copper (space group Fm-3m, #225), Cl_Cu + H_i defect complex, 108-site supercell, 3.11 Å apart, sharing 3 host neighbours, H beside 6 Cu by r²SCAN → change in the relaxation volume on pairing 0.3 Å³, largest displacement of a host atom 0.12 Å, Bader charge of Cl -0.61 e, shortest Cl-Cu distance 2.52 Å, displacement of Cl off the lattice site 0.13 Å, Bader charge of H -0.29 e